DFT results

- Si–Ge bond cleavage in SiH2(OH)-GeH3 (a cluster model of SiGe) by HF2⁻ in aqueous solution, 3 extra explicit H2O, [etchant] = 1 M, associative pathway: r2SCAN-D4/SMD//B3LYP-D4 (remark: this method missed its lab check; the change with temperature is unreliable; ωB97M-V's barriers for Ge and SiGe are far above those from measured etch rates) decadic logarithm of the Eyring–Polanyi rate per bond in s⁻¹ at 80 °C with etchant at 1 mol dm⁻³ 4.8